Computed values

Ni₂Si (001) on top of Rh (100), fit 2
functional: r²SCAN+rVV10
ideal work of separation (W_sep): 4.67 J m-2
shortest interatomic distance across the interface: 2.19 angstrom
CPD: -0.287 eV

P31c Si3N4(10-10) on Cmc21 Zn2PN3(100)
functional: r²SCAN+rVV10
ideal work of separation (W_sep): 2.81 J m-2
shortest interatomic distance across the interface: 1.66 angstrom
interfacial dipole shift: 0.572 eV

trigonal La₂O₃ (0001) on top of InSe (0001) (P6̄m2)
functional: r²SCAN+rVV10
ideal work of separation (W_sep): 0.421 J m-2
shortest interatomic distance across the interface: 3.37 angstrom
interfacial dipole shift: 0.0949 eV

Fm-3m NaCl(100) on I4/mcm AgAuF4(100)
functional: r²SCAN+rVV10 with HSE06 band edges
valence band offset (film relative to the substrate): -0.235 eV
conduction band offset (film relative to the substrate): 4.15 eV

YH₂ (111) on top of Al₄C₃ (0001)
functional: r²SCAN+rVV10
remark: this method failed a lab check: work of separation
ideal work of separation (W_sep): 0.797 J m-2

ZrPtGe (001) deposited on TiO₂ (110) (P4₂/mnm)
functional: r²SCAN+rVV10 with HSE06 band edges
remark: this method failed a lab check: a barrier's change between two metals on one substrate
electron injection barrier: 0.424 eV
hole injection barrier: 2.95 eV

Ag (111) on top of AgScSe₂ (101̄0)
functional: r²SCAN+rVV10
remark: this method failed a lab check: work of separation
ideal work of separation (W_sep): 1.16 J m-2

PbSe (100)/TiO₂ (100) (P4₂/mnm) junction
functional: r²SCAN+rVV10 with HSE06 band edges
valence band offset (film relative to the substrate): 3.08 eV
conduction band offset (film relative to the substrate): 0.0153 eV